amorphous In-Ga-Zn oxide (In:Ga:Zn = 1:3:6), O atom (neighbours Zn at 1.84 Å (which has 4 O), Zn at 1.87 Å (5 O), Zn at 1.93 Å (5 O)), defect-free, quenched sample 8, 1 eV broadening, energy scale calibrated to ZnO's measured peak | r2SCAN with half a core hole (remark: such values missed their lab check; a learned potential made the glass) | O K-edge absorption onset at a cross section of 0.25 Mb: 531.62 eV | centre of gravity of the oxygen K-edge X-ray absorption spectrum over 528–548 eV: 538.93 eV | photon energy of the 1st of 3 absorption maxima at the oxygen K edge: 535.0 eV | energy position of oxygen K-edge XANES peak 2 of 3: 541.0 eV | O K-edge absorption peak energy (3rd of 3 peaks): 543.5 eV
amorphous Ga-Zn oxide (Ga:Zn = 5:1), random O atom, defect-free | r2SCAN with a full core hole (remark: such values missed their lab check; a learned potential made the glass) | mean O K-edge absorption onset over 64 sites (cross-section threshold 0.25 Mb, 1 eV broadening, calibrated to the measured ZnO peak): 532.74 eV | O K-edge onset (σ = 0.25 Mb, 1 eV broadening, calibrated to expt. ZnO peak, min. of 64 sites): 531.57 eV | onset energy E_onset of the O K absorption edge at 0.25 Mb (largest of 64 site values, 1 eV broadening, calibrated against the measured ZnO peak): 533.51 eV | standard deviation (1σ) of the O K-edge absorption onset over 64 sites: 0.43 eV | ⟨E_onset⟩ of O K-edge XAS over the 27 sites bound to 2 Ga and 1 Zn (σ = 0.25 Mb, 1 eV smearing, energy scale set by the measured ZnO peak): 532.56 eV | O K-edge XAS onset energy averaged over the 26 sites coordinated by 3 Ga (at a cross section of 0.25 Mb, broadened by 1 eV, aligned to the experimental ZnO peak): 532.95 eV
In-Ga-Zn oxide (amorphous, 1:1:2 metal atomic ratio), O atom (neighbours Ga at 1.83 Å (which has 4 O), Zn at 2.07 Å (4 O), In at 2.16 Å (6 O), In at 2.29 Å (6 O)), defect-free quenched configuration #8, spectral broadening 1 eV, measured ZnO peak used as the energy calibration standard | r2SCAN with half a core hole (remark: such values missed their lab check; a learned potential made the glass) | O K-edge absorption onset at a cross section of 0.25 Mb: 532.65 eV | centre of gravity of the oxygen K-edge X-ray absorption spectrum over 528–548 eV: 538.89 eV | photon energy of the 1st of 4 absorption maxima at the oxygen K edge: 534.3 eV | energy position of oxygen K-edge XANES peak 2 of 4: 538.0 eV | O K-edge absorption peak energy (3rd of 4 peaks): 540.9 eV | energy position of peak 4 of 4 in the O K-edge X-ray absorption near-edge structure: 545.7 eV
amorphous In-Zn oxide (In:Zn = 2:1), O atom (neighbours Zn at 1.97 Å (which has 4 O), Zn at 2.00 Å (4 O), In at 2.16 Å (6 O), In at 2.41 Å (5 O)), defect-free, quenched sample 5, 1 eV broadening, energy scale calibrated to ZnO's measured peak | LAK with a full core hole on r2SCAN geometries (remark: such values missed their lab check; a learned potential made the glass) | O K-edge absorption onset at a cross section of 0.25 Mb: 531.48 eV | centre of gravity of the oxygen K-edge X-ray absorption spectrum over 528–548 eV: 538.22 eV | photon energy of the 1st of 3 absorption maxima at the oxygen K edge: 533.6 eV | energy position of oxygen K-edge XANES peak 2 of 3: 536.8 eV | O K-edge absorption peak energy (3rd of 3 peaks): 545.0 eV
amorphous In-Ga-O with In:Ga = 1:2, O atom (neighbours Ga at 1.88 Å (which has 4 O), Ga at 1.96 Å (5 O), Ga at 2.03 Å (5 O), In at 2.33 Å (6 O)), defect-free quenched configuration #3, spectral broadening 1 eV, measured ZnO peak used as the energy calibration standard | r2SCAN with a full core hole (remark: such values missed their lab check; a learned potential made the glass) | O K-edge absorption onset at a cross section of 0.25 Mb: 533.25 eV | centre of gravity of the oxygen K-edge X-ray absorption spectrum over 528–548 eV: 538.92 eV | photon energy of the 1st of 3 absorption maxima at the oxygen K edge: 534.7 eV | energy position of oxygen K-edge XANES peak 2 of 3: 538.5 eV | O K-edge absorption peak energy (3rd of 3 peaks): 545.3 eV
low-density amorphous InGaZnO4 (5.24 g/cm³), O atom (neighbours Zn at 1.81 Å (which has 3 O), Ga at 1.84 Å (4 O), In at 2.07 Å (4 O); 2.31 Å from the defect) at an O vacancy (charge +2; the missing O was bonded to 2 In and 2 Zn; nearest metals In at 2.4 Å, Zn at 2.4 Å, Zn at 2.5 Å, In at 2.7 Å and Ga at 3.4 Å), spectral broadening 1 eV, measured ZnO peak used as the energy calibration standard | r2SCAN with a full core hole (remark: such values missed their lab check; a learned potential made the glass) | O K-edge absorption onset at a cross section of 0.25 Mb: 532.49 eV | centre of gravity of the oxygen K-edge X-ray absorption spectrum over 528–548 eV: 538.71 eV | photon energy of the 1st of 3 absorption maxima at the oxygen K edge: 533.9 eV | energy position of oxygen K-edge XANES peak 2 of 3: 535.7 eV | O K-edge absorption peak energy (3rd of 3 peaks): 546.8 eV
In-Ga-Zn oxide (amorphous, 2:3:1 metal atomic ratio), O atom (neighbours Ga at 1.86 Å (which has 5 O), Ga at 1.87 Å (4 O), Ga at 1.93 Å (5 O)), defect-free quenched configuration #4, spectral broadening 1 eV, measured ZnO peak used as the energy calibration standard | r2SCAN with a full core hole (remark: such values missed their lab check; a learned potential made the glass) | O K-edge absorption onset at a cross section of 0.25 Mb: 533.42 eV | centre of gravity of the oxygen K-edge X-ray absorption spectrum over 528–548 eV: 538.56 eV | photon energy of the 1st of 2 absorption maxima at the oxygen K edge: 536.1 eV | energy position of oxygen K-edge XANES peak 2 of 2: 542.6 eV
amorphous In-Ga-Zn oxide (In:Ga:Zn = 3:1:1), mean spectrum of 64 random O atoms, defect-free, 1 eV broadening, energy scale calibrated to ZnO's measured peak | r2SCAN with a full core hole (remark: such values missed their lab check; a learned potential made the glass) | O K-edge absorption onset at a cross section of 0.25 Mb: 531.73 eV | centre of gravity of the oxygen K-edge X-ray absorption spectrum over 528–548 eV: 538.40 eV | photon energy of the 1st of 2 absorption maxima at the oxygen K edge: 533.9 eV | energy position of oxygen K-edge XANES peak 2 of 2: 537.8 eV
amorphous Ga-Zn-O with Ga:Zn = 2:1, O atom (neighbours Ga at 1.82 Å (which has 4 O), Ga at 1.92 Å (5 O), Ga at 1.94 Å (4 O); 2.7 Å from the defect) at an O vacancy (charge 0; the missing O was bonded to 2 Ga and 1 Zn; nearest metals Zn at 1.5 Å, Ga at 1.6 Å, Ga at 1.8 Å, Ga at 3.1 Å and Ga at 3.3 Å), spectral broadening 1 eV, measured ZnO peak used as the energy calibration standard | r2SCAN with a full core hole (remark: such values missed their lab check; a learned potential made the glass) | O K-edge absorption onset at a cross section of 0.25 Mb: 532.71 eV | centre of gravity of the oxygen K-edge X-ray absorption spectrum over 528–548 eV: 538.84 eV | photon energy of the 1st of 2 absorption maxima at the oxygen K edge: 535.4 eV | energy position of oxygen K-edge XANES peak 2 of 2: 540.1 eV
amorphous In-Ga-Zn oxide (In:Ga:Zn = 1:3:2), O atom (neighbours Ga at 1.90 Å (which has 4 O), Zn at 2.10 Å (4 O), In at 2.22 Å (5 O), In at 2.26 Å (6 O); 2.76 Å from the defect) at an O vacancy (charge +2; the missing O was bonded to 2 In, 1 Ga and 1 Zn; nearest metals Zn at 2.2 Å, In at 2.3 Å, In at 2.3 Å, Ga at 2.9 Å and Ga at 3.2 Å), 1 eV broadening, energy scale calibrated to ZnO's measured peak | r2SCAN with a full core hole (remark: such values missed their lab check; a learned potential made the glass) | O K-edge absorption onset at a cross section of 0.25 Mb: 531.70 eV | centre of gravity of the oxygen K-edge X-ray absorption spectrum over 528–548 eV: 538.36 eV | photon energy of the 1st of 3 absorption maxima at the oxygen K edge: 534.5 eV | energy position of oxygen K-edge XANES peak 2 of 3: 538.8 eV | O K-edge absorption peak energy (3rd of 3 peaks): 541.7 eV
In-Ga-Zn oxide (amorphous, 3:2:1 metal atomic ratio), O atom (neighbours Ga at 1.86 Å (which has 4 O), Zn at 1.92 Å (4 O), In at 2.15 Å (5 O); 2.91 Å from the defect) at an O vacancy (charge 0; the missing O was bonded to 3 In; nearest metals In at 1.7 Å, In at 2.0 Å, In at 2.3 Å, Ga at 3.0 Å and Ga at 3.5 Å), spectral broadening 1 eV, measured ZnO peak used as the energy calibration standard | r2SCAN with a full core hole (remark: such values missed their lab check; a learned potential made the glass) | O K-edge absorption onset at a cross section of 0.25 Mb: 531.56 eV | centre of gravity of the oxygen K-edge X-ray absorption spectrum over 528–548 eV: 538.66 eV | photon energy of the 1st of 2 absorption maxima at the oxygen K edge: 535.7 eV | energy position of oxygen K-edge XANES peak 2 of 2: 544.5 eV
amorphous In-Ga-Zn oxide (In:Ga:Zn = 2:1:3), O atom (neighbours Zn at 1.92 Å (which has 4 O), Zn at 2.01 Å (5 O), In at 2.03 Å (6 O), In at 2.54 Å (5 O)), defect-free, quenched sample 4, 1 eV broadening, energy scale calibrated to ZnO's measured peak | r2SCAN with a full core hole (remark: such values missed their lab check; a learned potential made the glass) | O K-edge absorption onset at a cross section of 0.25 Mb: 531.51 eV | centre of gravity of the oxygen K-edge X-ray absorption spectrum over 528–548 eV: 538.51 eV | photon energy of the 1st of 2 absorption maxima at the oxygen K edge: 533.4 eV | energy position of oxygen K-edge XANES peak 2 of 2: 537.2 eV
amorphous Ga-Zn oxide (Ga:Zn = 1:5), O atom (neighbours Ga at 1.84 Å (which has 3 O), Zn at 1.98 Å (4 O), Zn at 2.01 Å (4 O), Zn at 2.26 Å (5 O); 2.86 Å from the defect) at an O vacancy (charge 0; the missing O was bonded to 2 Ga and 1 Zn; nearest metals Ga at 1.4 Å, Ga at 1.6 Å, Zn at 1.7 Å, Zn at 3.3 Å and Zn at 3.4 Å), 1 eV broadening, energy scale calibrated to ZnO's measured peak | r2SCAN with a full core hole (remark: such values missed their lab check; a learned potential made the glass) | O K-edge absorption onset at a cross section of 0.25 Mb: 531.97 eV | centre of gravity of the oxygen K-edge X-ray absorption spectrum over 528–548 eV: 538.60 eV | photon energy of the 1st of 2 absorption maxima at the oxygen K edge: 534.8 eV | energy position of oxygen K-edge XANES peak 2 of 2: 538.5 eV
In-Ga-Zn oxide (amorphous, 3:1:2 metal atomic ratio), mean spectrum of 56 random O atoms, without defects, with a broadening of 1 eV, energy calibration based on the measured peak position of ZnO | LAK with a full core hole on r2SCAN geometries (remark: such values missed their lab check; a learned potential made the glass) | O K-edge absorption onset at a cross section of 0.25 Mb: 531.65 eV | centre of gravity of the oxygen K-edge X-ray absorption spectrum over 528–548 eV: 538.42 eV | oxygen K-shell absorption peak energy Ep (only peak): 534.0 eV
amorphous Ga-Zn oxide (Ga:Zn = 1:1), O atom (neighbours Ga at 1.88 Å (which has 4 O), Ga at 1.94 Å (4 O), Zn at 2.11 Å (4 O), Zn at 2.12 Å (4 O)), defect-free, quenched sample 4, 1 eV broadening, energy scale calibrated to ZnO's measured peak | LAK with a full core hole on r2SCAN geometries (remark: such values missed their lab check; a learned potential made the glass) | O K-edge absorption onset at a cross section of 0.25 Mb: 532.85 eV | centre of gravity of the oxygen K-edge X-ray absorption spectrum over 528–548 eV: 538.48 eV | photon energy of the 1st of 3 absorption maxima at the oxygen K edge: 534.3 eV | energy position of oxygen K-edge XANES peak 2 of 3: 538.6 eV | O K-edge absorption peak energy (3rd of 3 peaks): 540.8 eV
amorphous In-Zn-O with In:Zn = 5:1, O atom (neighbours In at 2.17 Å (which has 5 O), In at 2.20 Å (5 O), In at 2.29 Å (5 O), In at 2.45 Å (5 O); 2.4 Å from the defect) at an O vacancy (charge +2; the missing O was bonded to 3 In; nearest metals In at 2.5 Å, In at 2.6 Å, In at 2.6 Å, In at 3.4 Å and In at 3.4 Å), spectral broadening 1 eV, measured ZnO peak used as the energy calibration standard | r2SCAN with a full core hole (remark: such values missed their lab check; a learned potential made the glass) | O K-edge absorption onset at a cross section of 0.25 Mb: 531.45 eV | centre of gravity of the oxygen K-edge X-ray absorption spectrum over 528–548 eV: 537.76 eV | photon energy of the 1st of 3 absorption maxima at the oxygen K edge: 533.1 eV | energy position of oxygen K-edge XANES peak 2 of 3: 536.9 eV | O K-edge absorption peak energy (3rd of 3 peaks): 545.4 eV
amorphous In-Zn-O with In:Zn = 1:5, O atom (neighbours Zn at 1.98 Å (which has 4 O), Zn at 1.99 Å (4 O), Zn at 2.00 Å (4 O), Zn at 2.06 Å (4 O)), defect-free quenched configuration #1, spectral broadening 1 eV, measured ZnO peak used as the energy calibration standard | LAK with a full core hole on r2SCAN geometries (remark: such values missed their lab check; a learned potential made the glass) | O K-edge absorption onset at a cross section of 0.25 Mb: 531.96 eV | centre of gravity of the oxygen K-edge X-ray absorption spectrum over 528–548 eV: 538.32 eV | photon energy of the 1st of 3 absorption maxima at the oxygen K edge: 534.6 eV | energy position of oxygen K-edge XANES peak 2 of 3: 539.4 eV | O K-edge absorption peak energy (3rd of 3 peaks): 546.3 eV
In-Ga-Zn oxide (amorphous, 2:2:1 metal atomic ratio), O atom (neighbours Ga at 1.83 Å (which has 4 O), Zn at 1.99 Å (4 O), In at 2.18 Å (6 O)), defect-free quenched configuration #8, spectral broadening 1 eV, measured ZnO peak used as the energy calibration standard | r2SCAN with a full core hole (remark: such values missed their lab check; a learned potential made the glass) | O K-edge absorption onset at a cross section of 0.25 Mb: 531.83 eV | centre of gravity of the oxygen K-edge X-ray absorption spectrum over 528–548 eV: 538.44 eV | photon energy of the 1st of 2 absorption maxima at the oxygen K edge: 535.4 eV | energy position of oxygen K-edge XANES peak 2 of 2: 538.3 eV
In-Ga-Zn oxide (amorphous, 10:1:1 metal atomic ratio), O atom (neighbours Zn at 1.88 Å (which has 3 O), In at 2.18 Å (5 O), In at 2.29 Å (6 O), In at 2.36 Å (6 O); 2.85 Å from the defect) at an O vacancy (charge +2; the missing O was bonded to 2 In and 1 Zn; nearest metals In at 2.4 Å, Zn at 2.5 Å, In at 2.6 Å, In at 3.3 Å and In at 3.6 Å), spectral broadening 1 eV, measured ZnO peak used as the energy calibration standard | r2SCAN with a full core hole (remark: such values missed their lab check; a learned potential made the glass; the structure isn't a minimum in HSE06; includes a lasting rearrangement of the glass) | O K-edge absorption onset at a cross section of 0.25 Mb: 530.94 eV | centre of gravity of the oxygen K-edge X-ray absorption spectrum over 528–548 eV: 538.18 eV | photon energy of the 1st of 2 absorption maxima at the oxygen K edge: 533.6 eV | energy position of oxygen K-edge XANES peak 2 of 2: 538.0 eV
amorphous In-Ga-Zn oxide (In:Ga:Zn = 2:1:2), O atom (of a hydroxyl; neighbours Ga at 1.86 Å (which has 4 O), Zn at 2.00 Å (4 O); H at 0.975 Å; 0.97 Å from the defect) at interstitial H (charge +1; as a hydroxyl; nearest metals Ga at 2.4 Å, Zn at 2.4 Å, Ga at 2.9 Å, Zn at 3.0 Å and In at 3.3 Å), 1 eV broadening, energy scale calibrated to ZnO's measured peak | r2SCAN with half a core hole (remark: such values missed their lab check; a learned potential made the glass) | O K-edge absorption onset at a cross section of 0.25 Mb: 534.16 eV | centre of gravity of the oxygen K-edge X-ray absorption spectrum over 528–548 eV: 540.36 eV | photon energy of the 1st of 4 absorption maxima at the oxygen K edge: 537.3 eV | energy position of oxygen K-edge XANES peak 2 of 4: 538.8 eV | O K-edge absorption peak energy (3rd of 4 peaks): 542.6 eV | energy position of peak 4 of 4 in the O K-edge X-ray absorption near-edge structure: 545.7 eV
Ga2O3 with an amorphous structure, O atom (neighbours Ga at 1.79 Å (which has 4 O), Ga at 1.84 Å (4 O)), defect-free quenched configuration #6, spectral broadening 1 eV, measured ZnO peak used as the energy calibration standard | LAK with a full core hole on r2SCAN geometries (remark: such values missed their lab check; a learned potential made the glass) | O K-edge absorption onset at a cross section of 0.25 Mb: 531.74 eV | centre of gravity of the oxygen K-edge X-ray absorption spectrum over 528–548 eV: 538.18 eV | photon energy of the 1st of 2 absorption maxima at the oxygen K edge: 533.7 eV | energy position of oxygen K-edge XANES peak 2 of 2: 540.9 eV
amorphous In-Zn oxide (In:Zn = 1:1), O atom (neighbours In at 2.14 Å (which has 5 O), In at 2.15 Å (4 O), In at 2.16 Å (4 O); 1.53 Å from the defect) at an O vacancy (charge +2; the missing O was bonded to 4 In; nearest metals In at 1.7 Å, In at 2.5 Å, In at 2.7 Å, In at 2.7 Å and Zn at 3.5 Å), 1 eV broadening, energy scale calibrated to ZnO's measured peak | r2SCAN with a full core hole (remark: such values missed their lab check; a learned potential made the glass; the structure isn't a minimum in HSE06) | O K-edge absorption onset at a cross section of 0.25 Mb: 531.07 eV | centre of gravity of the oxygen K-edge X-ray absorption spectrum over 528–548 eV: 538.01 eV | photon energy of the 1st of 2 absorption maxima at the oxygen K edge: 532.2 eV | energy position of oxygen K-edge XANES peak 2 of 2: 537.8 eV
amorphous In-Ga-O with In:Ga = 1:5, O atom (neighbours Ga at 1.87 Å (which has 4 O), Ga at 2.06 Å (5 O), In at 2.12 Å (6 O)), defect-free quenched configuration #4, spectral broadening 1 eV, measured ZnO peak used as the energy calibration standard | LAK with a full core hole on r2SCAN geometries (remark: such values missed their lab check; a learned potential made the glass) | O K-edge absorption onset at a cross section of 0.25 Mb: 531.80 eV | centre of gravity of the oxygen K-edge X-ray absorption spectrum over 528–548 eV: 538.54 eV | photon energy of the 1st of 3 absorption maxima at the oxygen K edge: 533.6 eV | energy position of oxygen K-edge XANES peak 2 of 3: 537.8 eV | O K-edge absorption peak energy (3rd of 3 peaks): 540.5 eV
amorphous In-Zn-O with In:Zn = 1:3, O atom (neighbours Zn at 1.88 Å (which has 3 O), Zn at 1.95 Å (4 O), In at 2.10 Å (5 O)), defect-free quenched configuration #6, spectral broadening 1 eV, measured ZnO peak used as the energy calibration standard | r2SCAN with half a core hole (remark: such values missed their lab check; a learned potential made the glass) | O K-edge absorption onset at a cross section of 0.25 Mb: 531.15 eV | centre of gravity of the oxygen K-edge X-ray absorption spectrum over 528–548 eV: 538.55 eV | photon energy of the 1st of 3 absorption maxima at the oxygen K edge: 534.5 eV | energy position of oxygen K-edge XANES peak 2 of 3: 537.1 eV | O K-edge absorption peak energy (3rd of 3 peaks): 541.6 eV